Computed values

formula	space group	system	method	remark	²⁷Al isotropic hyperfine coupling constant [MHz]	²⁷Al dipolar hyperfine coupling b (A∥ = a_iso + 2b) [MHz]
α-Al2O3	R-3c	C on O's site next to Y on Al's site, charge -1, spin 1/2, about C1 symmetry, nucleus: Al with 5 O at 1.88 to 2.09 Å and 1 C at 1.96 Å, 1.96 Å from the atom with the most spin	PBEsol on HSE06 geometries	the isotropic part lacks core polarization	-18.9	2.16
wurtzite AlN	P63mc	O on N's site next to Zn on Al's site, charge +1, spin 1/2, about Cs symmetry, nucleus: Al with 4 N at 1.87 to 1.91 Å, 1.91 Å from the atom with the most spin	HSE	the isotropic part lacks core polarization	-22.1	1.43